Simulation summary

Within ωB97M-V//ωB97X-D3(BJ), the gas-phase ligand exchange Rh(acac)(cod) + SiH2I2 → Rh(cod)I + SiH2IOC(CH3)(CHC(CH3)(O)) (acac: acetylacetonate, cod: 1,5-cyclooctadiene) is found to have a quantum tunnelling correction factor at 100 °C from the Eckart model for the highest transition state of 1, a quantum tunnelling correction factor at 200 °C from the Eckart model for the highest transition state of 1, a quantum tunnelling correction factor at 300 °C from the Eckart model for the highest transition state of 1 and a quantum tunnelling correction factor at 400 °C from the Eckart model for the highest transition state of 1.
Within ωB97M-V//ωB97X-D3(BJ), the gas-phase protolysis Mo(N(CH3)2)4 + CH3CH(CH3)OH → Mo(CH3CH(CH3)O)(N(CH3)2)3 + HN(CH3)2 is found to have a quantum tunnelling correction factor at 100 °C from the Eckart model for the highest transition state of 1.6, a quantum tunnelling correction factor at 200 °C from the Eckart model for the highest transition state of 1.3, a quantum tunnelling correction factor at 300 °C from the Eckart model for the highest transition state of 1.2 and a quantum tunnelling correction factor at 400 °C from the Eckart model for the highest transition state of 1.2.
the gas-phase ligand-exchange reaction GaHF₂ + SiH₄ → GaH₂F + SiH₃F was studied in ωB97M-V//ωB97X-D3(BJ), where its quantum tunnelling correction factor at 100 °C from the Eckart model for the highest transition state equals 1.1, its quantum tunnelling correction factor at 200 °C from the Eckart model for the highest transition state equals 1, its quantum tunnelling correction factor at 300 °C from the Eckart model for the highest transition state equals 1 and its quantum tunnelling correction factor at 400 °C from the Eckart model for the highest transition state equals 1.
Within ωB97M-V//ωB97X-D3(BJ) (ωB97X-V for some structures), the gas-phase reaction MoO2Br2 + Si(OH)3(Si(OH)3) → MoO2(Si(OH)3)Br + SiBr(OH)3 (second reactant: a molecular model of an oxygen vacancy, which is an Si-Si bond; surface modeled: silica) (remark: another of the model's groups binds in the highest saddle, which may lie too low) is found to have a quantum tunnelling correction factor at 100 °C from the Eckart model for the highest transition state of 1, a quantum tunnelling correction factor at 200 °C from the Eckart model for the highest transition state of 1, a quantum tunnelling correction factor at 300 °C from the Eckart model for the highest transition state of 1 and a quantum tunnelling correction factor at 400 °C from the Eckart model for the highest transition state of 1.
the gas-phase abstraction Rh(MeCp)(chd) + Br → Rh(cyclo[C(CH2)CHCHCHCH])(chd) + HBr (chd: 1,3-cyclohexadiene) was studied in ωB97M-V//ωB97X-D3(BJ), where its quantum tunnelling correction factor at 100 °C from the Eckart model for the highest transition state equals 1, its quantum tunnelling correction factor at 200 °C from the Eckart model for the highest transition state equals 1, its quantum tunnelling correction factor at 300 °C from the Eckart model for the highest transition state equals 1 and its quantum tunnelling correction factor at 400 °C from the Eckart model for the highest transition state equals 1.
the gas-phase ligand exchange Pt(CH3)3Cp + AlCl3 → Pt(CH3)3Cl + AlCpCl2 was studied in ωB97M-V//ωB97X-D3(BJ), where its quantum tunnelling correction factor at 100 °C from the Eckart model for the highest transition state equals 1, its quantum tunnelling correction factor at 200 °C from the Eckart model for the highest transition state equals 1, its quantum tunnelling correction factor at 300 °C from the Eckart model for the highest transition state equals 1 and its quantum tunnelling correction factor at 400 °C from the Eckart model for the highest transition state equals 1.
Within ωB97M-V//ωB97X-D3(BJ), the gas-phase silylation WOF4 + Si2Cl6 → WO(SiCl3)F3 + SiCl3F is found to have a quantum tunnelling correction factor at 100 °C from the Eckart model for the highest transition state of 1, a quantum tunnelling correction factor at 200 °C from the Eckart model for the highest transition state of 1, a quantum tunnelling correction factor at 300 °C from the Eckart model for the highest transition state of 1 and a quantum tunnelling correction factor at 400 °C from the Eckart model for the highest transition state of 1.
the gas-phase reaction Ru(cod)(CO)₂ + CH₄ → RuH(CH₃)(cod)(CO)₂ (cod: 1,5-cyclooctadiene) was studied in ωB97M-V//ωB97X-D3(BJ), where its quantum tunnelling correction factor at 100 °C from the Eckart model for the highest transition state equals 2, its quantum tunnelling correction factor at 200 °C from the Eckart model for the highest transition state equals 1.5, its quantum tunnelling correction factor at 300 °C from the Eckart model for the highest transition state equals 1.3 and its quantum tunnelling correction factor at 400 °C from the Eckart model for the highest transition state equals 1.2.
Within ωB97M-V//ωB97X-D3(BJ), the gas-phase silylation reaction HfCl₄ + Si₂Cl₆ → Hf(SiCl₃)Cl₃ + SiCl₄ is found to have a quantum tunnelling correction factor at 100 °C from the Eckart model for the highest transition state of 1, a quantum tunnelling correction factor at 200 °C from the Eckart model for the highest transition state of 1, a quantum tunnelling correction factor at 300 °C from the Eckart model for the highest transition state of 1 and a quantum tunnelling correction factor at 400 °C from the Eckart model for the highest transition state of 1.
Within ωB97M-V//ωB97X-D3(BJ), RhH(CO)₃ + CH₃CH₂I → RhH(C₂H₅)I(CO)₃ (gas phase, oxidative addition) is found to have a quantum tunnelling correction factor at 100 °C from the Eckart model for the highest transition state of 1.2, a quantum tunnelling correction factor at 200 °C from the Eckart model for the highest transition state of 1.1, a quantum tunnelling correction factor at 300 °C from the Eckart model for the highest transition state of 1.1 and a quantum tunnelling correction factor at 400 °C from the Eckart model for the highest transition state of 1.